DFT results

| compound | symmetry | system | theory | remark | mean electron mass [electron masses] |
|---|---|---|---|---|---|
| GaAl<sub>2</sub>In<sub>3</sub>P<sub>3</sub>Sb<sub>3</sub> | Pmm2, No. 25 | - | LAK | - | 0.13 |
| Ba<sub>2</sub>In<sub>2</sub>O<sub>5</sub> | C2/m, No. 12 | - | HSE06 | - | 0.33 |
| MgHgTe<sub>2</sub> | I-42d, No. 122 | - | PBEsol | - | 0.08 |
| CdPSe<sub>2</sub>S | C2/m, No. 12 | ultrathin sheet, 2-layer-thick film | rVV10 | - | 0.17 |
| Ba<sub>2</sub>Ga<sub>2</sub>O<sub>5</sub> | C2/m, No. 12 | - | PBEsol | - | 0.34 |
| Li2TeI6 | R-3 | sheet, 1 layer | r2SCAN+D3(BJ) | doubtful | 2.34 |
| Ca<sub>6</sub>SeTe<sub>2</sub>S<sub>3</sub> | C2, No. 5 | - | r2SCAN | doubtful | 0.41 |
| Cs2CdGeSO3 | P1 | - | HSE06 | - | 0.36 |